At the DFT-r2SCAN level, LaTiSbO6 (P312, trigonal) shows a Pugh's ratio B/G of 2.56, a longitudinal wave velocity of 6.34 km s⁻¹, a S-wave velocity V_S of 3.21 km s⁻¹, a Debye sound velocity v_D of 3.60 km s⁻¹, a Debye characteristic temperature of 449 K and a κ_min of 1.2 W m-1 K-1.
According to DFT-r2SCAN, Ca2InSn2 intermetallic (P4/mbm, tetragonal) (remark: metallic, and in good metals electrons carry most of the heat) has a Pugh's ratio B/G of 1.89, a longitudinal wave velocity of 3.80 km s⁻¹, a S-wave velocity V_S of 2.12 km s⁻¹, a Debye sound velocity v_D of 2.36 km s⁻¹, a Debye characteristic temperature of 229 K and a κ_min of 0.48 W m-1 K-1.
According to DFT-r2SCAN, Sc3Te (Cmcm) (remark: metallic, and in good metals electrons carry most of the heat) has a Pugh's ratio B/G of 1.71, a longitudinal wave velocity of 5.19 km s⁻¹, a S-wave velocity V_S of 2.97 km s⁻¹, a Debye sound velocity v_D of 3.30 km s⁻¹, a Debye characteristic temperature of 342 K and a κ_min of 0.75 W m-1 K-1.
According to r2SCAN+rVV10, potassium gold selenide (KAuSe2) (P4/mbm, tetragonal) has a Pugh's ratio B/G of 1.99, a longitudinal wave velocity of 2.78 km s⁻¹, a S-wave velocity V_S of 1.52 km s⁻¹, a Debye sound velocity v_D of 1.70 km s⁻¹, a Debye characteristic temperature of 169 K and a κ_min of 0.36 W m-1 K-1.